Simulation summary

formula & system & functional & remark & result \\
\hline
layer of Pt adatoms on Si-terminated PtSi (011) (axes b < a < c) & 1.58 nm² cell & rev-vdW-DF2 & not checked against measurements; the surface itself rearranges; lies above a mixture of thinner and denser layers in rev-vdW-DF2; may be far too high, as forms that rebuild the surface were set aside & E_f per adsorbate at 7.6 nm⁻² (average, referenced to bulk Pt) 0.07 eV; E_f per adsorbate at 10.1 nm⁻² (average, referenced to bulk Pt) 0.00 eV \\
Si-terminated Mo₅Si₃(110) with an adlayer of SiH₃ & 1.01 nm² cell & r²SCAN+rVV10//rev-vdW-DF2 & not checked against measurements & mean reaction energy per adsorbate for forming the adlayer from SiH₄(g) and H₂(g), at 8.0 nm⁻² -0.54 eV; mean reaction energy per adsorbate for forming the adlayer from SiH₄(g) and H₂(g), at 9.0 nm⁻² -0.38 eV \\